Computed values

Calculations on the gas-phase reaction SeH(OiPr) → Se + iPrOH with transition-state theory on ωB97M(2)//PBE0-D3(BJ) (remark: not checked against measurements; the products need a change of spin) yield a log10 of the high-pressure rate constant in s⁻¹ (200 °C) of -5.1, a log10 of the high-pressure rate constant in s⁻¹ (300 °C) of -1.9 and a log10 of the high-pressure rate constant in s⁻¹ (400 °C) of 0.4.
With rev-vdW-DF2, we obtain for the reaction cyclo[CH(SiCl)CHCHCHCH]* → cyclo[CH(Si)CHCHCHCH]* + Cl* on Si-terminated C49-TiSi2(021) (axes a < c < b) (remark: not checked against measurements) a reaction energy (each species adsorbed separately) of -0.35 eV.
With r2SCAN+rVV10, we obtain for the etch step (*Si)2(*SiH)SiF + HF(g) + H2O(g) → (*Si)2SiF2 + *SiH2 + H2O(g) (HF breaking the Si-Si dimer bond, with H2O as the proton's relay; doped with As; As in place of a subsurface Si, two bonds from the site) on Si(100)(2×1) with two H atoms per dimer (one on each Si) (simulation cell of 1.18 nm²) (remark: this method missed its lab check on barriers; a higher saddle may lie on the way; a state is metallic, and so sensitive to the k-mesh; for very heavy doping, and the dopant's effect is uncertain by about 0.1 eV; the saddle covers only part of the step) an activation barrier (from the adsorbed state) of 1.03 eV, a transition-state energy (relative to the separated reactants) of 0.18 eV and a reverse barrier (from the adsorbed products) of 1.87 eV.
With scalar-relativistic LDA, we obtain for an isolated neutral Si–Se atom pair (pair energy minus the sum of the isolated-atom energies, lowest state found) (remark: not checked against measurements) an interaction energy (0.5 Å apart) of 960.3 eV, an interaction energy (0.6 Å apart) of 545.1 eV, an interaction energy (0.7 Å apart) of 313.0 eV, an interaction energy (0.8 Å apart) of 189.7 eV, an interaction energy (0.9 Å apart) of 120.8 eV and an interaction energy (1 Å apart) of 78.96 eV.
With r²SCAN, we obtain for grain boundary diffusion of O along the Σ3(111)[1-10] symmetric tilt boundary of fcc Al (remark: this method missed its lab check) an activation energy including any defect formation (along [1-10]) of 0.97 eV, an activation energy including any defect formation (along [11-2]) of 0.97 eV, an activation energy in the easiest direction minus the bulk's of -0.26 eV and an activation energy in the easiest direction minus the bulk's, plus the segregation energy of -0.27 eV.
Calculations on an O vacancy near the interface of amorphous HfO2 on amorphous InGa3Zn2O8 (2.6 Å into the amorphous InGa3Zn2O8 from interface 2, total charge 0, reaction: the O vacancy + H2 → 2 H on its cations) with r2SCAN+rVV10 + transition-state theory with a kT/h prefactor (remark: one path at one site in one model; the H2 is bound to the site; not checked against measurements) yield a log10 of the zero-point-corrected forward rate per second (at 125 °C) of 9.5, a log10 of the zero-point-corrected forward rate per second (at 400 °C) of 11.1, a log10 of the zero-point-corrected reverse rate per second (at 125 °C) of -1.1 and a log10 of the zero-point-corrected reverse rate per second (at 400 °C) of 4.9.
Calculations on the reaction Al(N(CH3)2)(iPr-amd)* → Al(iPr-amd)* + N(CH3)2* on Al-terminated θ-CuAl2(001) (iPr-amd: N,N'-diisopropylacetamidinate) with r2SCAN+rVV10//rev-vdW-DF2 (remark: the same calculation in rev-vdW-DF2 missed its lab check) yield an activation barrier from the adsorbed reactant of 1.26 eV.
Calculations on a surface Ru atom (bonded to 2 H and 9 Ru; level with the adsorbate-free surface's top heavy atom) beside the adsorbed product of the step SiH2Cl* → SiH2* + Cl* (earlier: SiH2Cl2 dissociates at its bond to Cl) on bare Ru(0001) (coverage 0.99 per nm²) with PBEsol ΔSCF on r2SCAN+rVV10 geometries (remark: its lab check passed, but had no case like this; two H had left the Si atom beforehand, which the equation doesn't show; the product may have lower forms) yield a core-level Ru 3d5/2 binding energy (from the Fermi level, calibrated to one measured line) of 279.76 eV and a core-level Ru 3d5/2 binding-energy shift (relative to the substrate's own line) of -0.24 eV.